Calculated properties

formula  space group  theory  result
monoclinic K2Y2PuS6  C2/m  r2SCAN+rVV10  m_e* (DOS) 8.0 m_e; effective conduction band density of states (300 K) 5.7e+20 cm^-3; energy offset of the next same-spin conduction band 0.15 eV; ΔE from CBM to opposite-spin CBM 1.07 eV; effective hole mass 1.5 m_e; density of states effective mass of holes 1.2 m_e
gamma-manganese(II) selenide  -  DFT-r2SCAN  m_e* (DOS) 2.9 m_e; effective conduction band density of states (300 K) 1.3e+20 cm^-3; energy offset of the next same-spin conduction band 0.00 eV; effective hole mass 1.4 m_e; density of states effective mass of holes 3.6 m_e; 300 K effective density of valence-band states N_V 1.7e+20 cm^-3
MnPS3  P21/c  DFT-r2SCAN  m_e* (DOS) 3.0 m_e; effective conduction band density of states (300 K) 1.3e+20 cm^-3; energy offset of the next same-spin conduction band 0.09 eV; effective hole mass 3.3 m_e; density of states effective mass of holes 4.0 m_e; 300 K effective density of valence-band states N_V 2e+20 cm^-3
stannite copper iron tin sulfide  -  DFT-r2SCAN  m_e* (DOS) 1.9 m_e; effective conduction band density of states (300 K) 6.5e+19 cm^-3; energy offset of the next same-spin conduction band 0.13 eV; effective hole mass 1.5 m_e; density of states effective mass of holes 3.6 m_e; 300 K effective density of valence-band states N_V 1.7e+20 cm^-3
LaFeWO6  Pc  r2SCAN+U  m_e* (DOS) 4.7 m_e; effective conduction band density of states (300 K) 2.5e+20 cm^-3; energy offset of the next same-spin conduction band 0.00 eV; effective hole mass 4.9 m_e; density of states effective mass of holes 7.1 m_e; 300 K effective density of valence-band states N_V 4.8e+20 cm^-3
SrCuSbSe3  P21/m  r2SCAN+rVV10  m_e* (DOS) 0.69 m_e; effective conduction band density of states (300 K) 1.4e+19 cm^-3; E_CB2 − E_CB1 0.43 eV; effective hole mass 1.3 m_e; density of states effective mass of holes 4.5 m_e; 300 K effective density of valence-band states N_V 2.4e+20 cm^-3
tetragonal EuCu2SiS4  I-42m  DFT-r2SCAN  m_e* (DOS) 0.32 m_e; effective conduction band density of states (300 K) 4.6e+18 cm^-3; energy offset of the next same-spin conduction band 1.11 eV; ΔE from CBM to opposite-spin CBM 0.15 eV; energy offset ΔE to the next same-spin valence band 0.00 eV; energy offset to the valence-band maximum of the other spin channel 0.72 eV
monoclinic LaBi3Ti3O12  Pc  DFT-r2SCAN  m_e* (DOS) 1.4 m_e; effective conduction band density of states (300 K) 4.1e+19 cm^-3; E_CB2 − E_CB1 0.09 eV; effective hole mass 5.6 m_e; density of states effective mass of holes 7.5 m_e; 300 K effective density of valence-band states N_V 5.1e+20 cm^-3